{"compound": "Zr2AlC MAX phase", "space_group": "P63/mmc", "system": "(11-20) surface, 4.9 Å film", "method": "PET-MAD-S 1.6 (machine-learned potential)", "surface energy γ [J/m²]": 2.18}
{"compound": "In8AsP3Sb4", "space_group": "P3m1", "method": "PBEsol", "In2AsSb–In2PSb mixing energy (P3m1 endmembers as reference) [meV/atom]": -0.045}